First-principles data

PBEsol gives a Nb2O3(10-11) slab (R-3) (film thickness 12.5 Å) an electron affinity χ of 4.2 eV.
PBEsol predicts that TiCoAl (P63/mmc) has a formation energy per atom of -0.5 eV atom⁻¹.
PBEsol gives the (010) surface of GaAlSSe2 (Cc) (17.2 Å film) a surface formation energy of 0.4 J/m2.
HSE06 gives BaZnInGa2 (Imm2) a computed band gap of 0.0 eV.
vdW-DF-cx gives a S(N) center (next to 3 V and 3 W) in CrV2WN4 (P-6m2) (1 out of 16) a mean density of states in a window of roughly ±0.4 eV centred on E_F of 0.531 states/eV per atom.
HSE06 gives a LiMnIrO6(11-20) slab (P312) (film thickness 5.0 Å) a net spin moment of 0.3 μ_B/atom.
SOGGA predicts that an isolated sheet of MnCoNiSe3 (P21/m) (2-layer-thick film) (remark: doubtful) has a mean density of states in a window of roughly ±0.2 eV centred on E_F of 0.693 states/eV per atom, a spin polarization near E_F of 25.62 % and a largest atomic spin magnetic moment of 3.104 μ_B.
rMS-RPBEl gives MoW2Al3O12 (C2/m) (remark: doubtful: the cells may differ in a second way, such as a distortion that only some of them made, so their differences needn't come from the stated change) a mean density of states in a window of roughly ±0.4 eV centred on E_F of 0.173 states/eV per atom.
HSE06 gives a slab model of the (110) surface of TaPt5 (≈14-Å-thick layer, film plane {311} in the underlying cubic frame) a WF of 5.3 eV.
r²SCAN+SOC predicts that an isolated sheet of WMo4Se10 (Cm) (2-layer-thick film) has a harmonic average of the effective mass of holes over crystal directions of 1.276 m0.
Experiment gives undoped ZnTe (cubic, F-43m) a band gap of 2.28 eV (300 K, direct). HSE06 predicts that a Ti(Zn) center in cubic ZnTe (1 out of 16) has a computed largest gap near E_F of 1.879 eV, a computed HOMO-LUMO energy gap ΔE_HL of 1.879 eV, a net spin magnetic moment per cell of 2 μ_B and a largest atomic spin magnetic moment of 1.586 μ_B.
HSE06 predicts that a Ti8Ta(110) slab (I4/mmm) (film thickness 12.2 Å) has a mean density of states in a window of roughly ±0.2 eV centred on E_F of 1.478 states/eV per atom.
PBEsol gives K8NaLi3P4 (Imm2) a harmonic average of the effective mass of holes over crystal directions of 0.895 m0 and an enthalpy of mixing ΔH_mix from the P63/mmc end members K2NaP and K2LiP of 6.432 meV per atom.
LDA gives an Ag3O4(010) slab (P21/c) (film thickness 9.2 Å) a mean density of states in a window of roughly ±0.2 eV centred on E_F of 0.599 states/eV per atom.
MS0 gives a Ga(i)⁰ center in In6GaBi (P4/mmm) (32-atom simulation cell, with respect to the elemental phases) (remark: doubtful: it includes the strain energy of another functional's geometry) a formation energy E_f of 0.2 eV.
HSE06 predicts that a slab model of the (10-10) surface of Ag2CrO2 (~10 Å thick, outermost Ag replaced by Na) has a net spin moment of 0.6 μ_B/atom.
r²SCAN+SOC gives the (010) surface of KGeF3 (P21/m) (11.2 Å film) an ionization potential (IP) of 6.4 eV.
PBEsol predicts that the (100) surface of Sr6MgAg (I4/mmm) (8.6 Å film) has a surface formation energy of 0.4 J/m2.
HSE06 gives a LaRhIn(10-10) slab (P-62m) (film thickness 19.6 Å) a mean density of states in a window of roughly ±0.2 eV centred on E_F of 0.549 states/eV per atom.
HISS gives a V(C)⁰ center in CaC6 (P63/mmc) (cell size N_atoms = 42) a mean density of states in a window of roughly ±0.4 eV centred on E_F of 0.160 states/eV per atom.
HSEsol gives a BaCu2Al(10-10) slab (P63/mmc) (film thickness 3.7 Å) (remark: doubtful) a mean density of states in a window of roughly ±0.2 eV centred on E_F of 0.707 states/eV per atom.
rVV10 gives an isolated sheet of NbTe2 (P63/mmc) (3-layer-thick film) a mean density of states in a window of roughly ±0.2 eV centred on E_F of 0.760 states/eV per atom.
HSE06 predicts that the (100) surface of PbSe2 (I4/mcm) (12.8 Å film) (remark: doubtful: it includes the strain energy of another functional's geometry) has a surface formation energy of 0.3 J/m2.
rMS-RPBEl predicts that a Ga(Al) center in La3Al2 (P4/mbm) (with 12.5% gallium) has a mean density of states in a window of roughly ±0.4 eV centred on E_F of 1.200 states/eV per atom.